DFT results

DFT-r2SCAN gives KCdAs3O6 (R3) a magnetic moment of 0.00 Bohr magnetons per atom.
DFT-PBEsol gives MgAuIn (F-43m) (compare: mixture) a V_PBEsol of 22.12 Å3/atom and an E_f (PBEsol) of -0.407 eV atom⁻¹.
DFT-r2SCAN predicts that Lu2Zr3O9 (P1) has a static relative permittivity of 32.6.
r²SCAN+D4 predicts that hexagonal GSST (Ge2Sb2TeSe4) has a magnetic moment of 0.00 Bohr magnetons per atom.
DFT-r2SCAN gives BaCdTi2O6 (R3) a magnetic moment of 0.00 Bohr magnetons per atom.
DFT-r2SCAN gives tetragonal SrSnO3 a DOS effective mass of electrons mde of 0.30 m0, a lightest principal electron mass of 0.28 m0, a largest principal value of the conduction-band effective mass tensor of 0.32 m0, an energy of the next band above the CBM at the same k-point, relative to the CBM of 3.56 eV, a DOS effective mass md* for holes of 8.76 m0 and an effective hole mass mh* along the direction of smallest mass of 1.26 m0.
DFT-r2SCAN gives Th3Ge2 (P4/mbm) a magnetic moment of 0.00 Bohr magnetons per atom.
r²SCAN+rVV10, for the best-conducting or the mean polarisation gives In4Sn (P3m1) a lowest plasmon energy for the electric field along the most conductive direction or averaged over directions of 11.64 eV.